crystal & space group & functional & formation energy [eV per atom] \\
\hline
K$_{2}$AuCuSe$_{2}$ & C2/m, No. 12 & DFT (PBEsol) & -0.66 \\
HfVIr$_{6}$ & Fm$\bar{3}$m, No. 225 & DFT (PBEsol) & -0.63 \\
LiHg2AlSe4 & I-4 & DFT (PBEsol) & -0.63 \\
Ge$_{2}$BiSbSe$_{6}$ & Cm, No. 8 & DFT (PBEsol) & -0.23 \\